crystal  symmetry  system  functional  remark  hole effective mass (harmonic mean over directions) [m_0]
Ga2Al5P4As3  R3m  on the lattice of In2Al5P4As3  r2SCAN  -  0.245
InSbF6  C2/m  -  r2SCAN+D3(BJ)  doubtful  1.295
rhombohedral KBi2NbO6  R3  -  WC  doubtful  2.478
triclinic C18H10S4  P-1  pressure: 8 GPa  rVV10  -  0.565
monoclinic C7H6As2  P21  -  r2SCAN+D3(BJ)  doubtful  2.264
orthorhombic Al4CO4  Cmc21  uniaxial strain ε = +0.5% along [001]  r2SCAN+D4  doubtful  5.174
Ga2Ti2O7  C2/m  -  mBJ  -  2.071
hexagonal CdCN2  P63/mmc  -  LAK  doubtful  1.258